Simulation summary

- deposition of solid Mo from gaseous MoCl4 and CH3OH by MoCl4 + 2 CH3OH → Mo + 2 HCHO + 4 HCl, with all other species gaseous: RPBE//rev-vdW-DF2 (remark: this method missed its lab check, putting depositions too far uphill) E_elec(products) − E_elec(reactants) 2.85 eV, Gibbs free energy change at 200 °C for gaseous reactants and products each at 1 bar 0.57 eV, Gibbs free energy change at 300 °C for gaseous reactants and products each at 1 bar 0.20 eV, Gibbs free energy change at 400 °C for gaseous reactants and products each at 1 bar -0.17 eV
- reaction Rh(cod)Cp(g) + 13/4 chd(g) → Rh(s) + 65/12 C6H6(g) + 21/4 H2(g), chd: 1,3-cyclohexadiene, cod: 1,5-cyclooctadiene: rev-vdW-DF2 (remark: this method missed its lab check, putting depositions too far uphill) E_elec(products) − E_elec(reactants) -0.76 eV, Gibbs free energy change at 200 °C for gaseous reactants and products each at 1 bar -5.71 eV, Gibbs free energy change at 300 °C for gaseous reactants and products each at 1 bar -6.52 eV, Gibbs free energy change at 400 °C for gaseous reactants and products each at 1 bar -7.34 eV
- reaction Ir(C2H4)2(acac)(g) + 16 H2O(g) → Ir(s) + 9 CO2(g) + 47/2 H2(g), acac: acetylacetonate: optB88-vdW//rev-vdW-DF2 (remark: this method missed its lab check, putting depositions too far uphill) E_elec(products) − E_elec(reactants) 6.60 eV, Gibbs free energy change at 200 °C for gaseous reactants and products each at 1 bar -5.66 eV, Gibbs free energy change at 300 °C for gaseous reactants and products each at 1 bar -7.33 eV, Gibbs free energy change at 400 °C for gaseous reactants and products each at 1 bar -9.07 eV
- reaction RuH2(PF3)4(g) + 1/4 (CH3)3CNH2(g) → Ru(s) + 4 PF3(g) + CH4(g) + 1/4 NH3(g): optB88-vdW//rev-vdW-DF2 (remark: this method missed its lab check, putting depositions too far uphill) E_elec(products) − E_elec(reactants) 1.45 eV, Gibbs free energy change at 200 °C for gaseous reactants and products each at 1 bar -1.67 eV, Gibbs free energy change at 300 °C for gaseous reactants and products each at 1 bar -2.28 eV, Gibbs free energy change at 400 °C for gaseous reactants and products each at 1 bar -2.88 eV